Simulation summary

Calculations on As1 Fe1 Pd1 [No. 129] (on the lattice of FePdP) with r2SCAN yield an average nearest-neighbor distance of 2.319 angstrom and a mean distance between the arsenic site and the 5 closest atoms of 2.312 angstrom.